Computed values

According to PET-OMAD-S (machine-learned potential), GeSi3 (P2/m) has an elastic Debye temperature of 469.2 K.
At the HSE06 level, TaPdGeSi (Pmn21) shows an elastic Debye temperature of 287.0 K.
At the PBEsol level, Li2TaNbO4 (lithium tantalum niobium oxide) (P-3m1) (superlattice period 2 + 2) shows an elastic Debye temperature of 594.8 K.
According to PBEsol, TlCdBiCl6 (thallium cadmium bismuth chloride) (P312) has an elastic Debye temperature of 122.0 K.